Calculations on trigonal W₂SmCsO₈ (space group P-3m1) with HSE (remark: 4f levels left out) yield a calculated band gap of 6.16 eV.
Calculations on cubic Cr₄InMnSe₈ (space group F-43m) with HSE yield a calculated band gap of 0.00 eV.